Simulation summary

Formula  Symmetry  System  Functional  Result
TaZnAl2  P4/mmm  -  HSE06 hybrid DFT  electronic DOS in a window of about ±0.2 eV centered on the Fermi energy 0.356 states/eV per atom; ⟨v_F⟩ 7.154 10⁵ m/s
hexagonal GaRe2C  P-6m2, no. 187  -  DFT-LDA  electronic DOS in a window of about ±0.2 eV centered on the Fermi energy 0.699 states/eV per atom; ⟨v_F⟩ 4.202 10⁵ m/s
rhombohedral Ga4Pd3Pt  R3, no. 146  -  r2SCAN meta-GGA  electronic DOS in a window of about ±0.2 eV centered on the Fermi energy 0.233 states/eV per atom
orthorhombic Ta3Hf3Si4  Amm2, no. 38  +2% uniaxial strain along [100]  DFT (PBEsol)  electronic DOS in a window of about ±0.2 eV centered on the Fermi energy 0.309 states/eV per atom; energy relative to the unstrained structure 3.825 meV/atom; tension-positive uniaxial stress 3.911 GPa